Simulation summary

| Crystal | Symmetry | Case | Functional | Remark | Result |
|---|---|---|---|---|---|
| In₃W₄Se₁₁ | P321, trigonal | - | the study of doping limits (r²SCAN+rVV10, against HSE06's band edges) | - | p-type doping limit above the VBM -1.25 eV |
| CuZr₁₆CN₁₄ | P3m1, trigonal | spin-restricted | r2SCAN meta-GGA | - | formation energy -1.70 eV/atom |
| Co5GaSb2 | P63mc | - | r2SCAN meta-GGA | - | magnetic moment per atom 0.64 μB per atom |
| Fe2VO4(AsO4) | Pmmn | - | r²SCAN+U | - | max. atomic moment 3.96 μ_B; net magnetization 0.00 T; ferromagnetic stabilization energy relative to the lowest competing magnetic order -24 meV per magnetic atom |
| Hf₃Ga₂B₄ | P-6m2, hexagonal | - | r2SCAN meta-GGA | - | formation energy -0.77 eV/atom |
| MgHfAs₂ | R-3m, rhombohedral | - | DFT (PBEsol) | - | bulk modulus K 85 GPa |
| strontium pyroantimonate weberite | - | - | r2SCAN meta-GGA | - | bulk modulus K 149 GPa |
| Sr₅NiPd₂Zn₂ | Pnma, orthorhombic | (011) surface plane, spin-restricted | r2SCAN meta-GGA | - | work function φ 2.59 eV |
| Li₂₅Zr₁₂CN₂₃ | Cm, monoclinic | - | r2SCAN meta-GGA | - | calculated density 4.33 g/cm3; E_compound − E_competing phases 33 meV per atom; E_coh 4.92 eV/atom |
| Zn₃Be₄O₇ | Cmc2₁, orthorhombic | - | r2SCAN meta-GGA | - | volume 8.7 Å3/atom |
| Ra3SnSi3Se | Cc | neutral Se vacancy, Se-rich | r²SCAN+rVV10 | - | energy of formation 4.59 eV |
| WTeSe | R3m | (11-20) surface | r²SCAN+rVV10 | - | specific surface energy 1.08 J m⁻² |
| Hf₂V₂O₉ | Cmce, orthorhombic | - | r2SCAN meta-GGA | - | magnetic moment per atom 0.00 μB per atom |
| Cs₂PdBi₂ | Cmce, orthorhombic | (111) surface plane | r²SCAN+rVV10 | - | specific surface energy 0.37 J m⁻² |
| LiGeSiN3 | Cc | - | r²SCAN+rVV10 | - | calculated density 4.03 g/cm3; E_coh 5.09 eV/atom |
| TiW₂MnFe₅Al₃ | I-4m2, tetragonal | (107) surface plane, spin-restricted | r2SCAN meta-GGA | may be polar | specific surface energy 3.70 J m⁻² |
| CrSnAsO₆ | P4₂nm, tetragonal | - | r²SCAN+U | - | G 120 GPa; elastic modulus 306 GPa |
| HfZrOsSn2 | I4mm | - | r2SCAN meta-GGA | - | magnetic moment per atom 0.00 μB per atom |
| GaVO₃ | P-1, triclinic | - | r²SCAN+U | - | max. atomic moment 1.50 μ_B; net magnetization 0.00 T; ferromagnetic stabilization energy relative to the lowest competing magnetic order -12 meV per magnetic atom |
| ordered NiIn₀.₅Ga₀.₅ | P6₃/mmc, hexagonal | (0001) surface plane, slab: large | learned potential, on a structure that it relaxed and DFT didn't | - | MLIP adsorption energy of C (MLIP-relaxed structure, no DFT relaxation) 2.41 eV; ML-potential ΔE_ads(CH₃) on the ML-relaxed, not DFT-relaxed, structure 0.52 eV; C adsorption energy minus CH₃ adsorption energy from a machine-learned potential (geometry optimised with that potential, not DFT) 1.88 eV |
| (HBr)(HI) | Pmn2₁, orthorhombic | - | r²SCAN+rVV10 | - | formation energy -0.12 eV/atom |
| Ta2CN | P63/mmc | - | r2SCAN meta-GGA | - | formation energy -0.95 eV/atom |
| In₂SeS₂ | Cc, monoclinic | - | r²SCAN+rVV10 | - | bulk modulus K 29 GPa |
| NaBa3TaO6 | R-3c | - | r2SCAN meta-GGA | - | formation energy -2.99 eV/atom |